Calculated properties

compound, space group, case, functional, remark, result
ZnInGaO4, R3m, "interstitial Al, with the pure elements as reservoirs", HSE06 hybrid DFT, a lower state may be missing; the guest may have taken a host atom's site; not checked against measurements, formation energy with the Fermi level at midgap -4.17 eV; most stable charge state with the Fermi level at midgap 3 e; E_form at the VBM (q = +3) -8.72 eV
amorphous Si3N4 with 4.3 NH2 and 4.3 NH per nm², -, "reaction NH2* + imidazole → N2C3H3* + NH3, 1.16 nm² cell, gas at 10 Pa", transition-state theory on HSE06-D3(BJ)//r²SCAN+rVV10, r2SCAN+rVV10 missed its lab check on sticking probabilities; its edge-sharing tetrahedra may be unusually reactive; one patch of a glass that a learned potential made; other bonds change too; the slab has a lower form; with estimated vibrations, "Arrhenius activation energy referenced to the adsorbed state at 250 °C 1.73 eV; lg(k/s⁻¹) for the reaction starting from the adsorbed state, 250 °C -4.3; log10 of the reverse rate constant in s⁻¹ at 250 °C -0.1; base-10 logarithm of the reactive sticking coefficient, 250 °C -12.6"